DFT results

We ran PET-OMat-S (machine-learned potential) on CoAu2Sn2 [P3m1] (remark: doubtful: it relaxed to a cell whose proportions differ from the given one's by over 8%; without LO-TO splitting) and found that its ω_max(Γ) is 205 cm-1.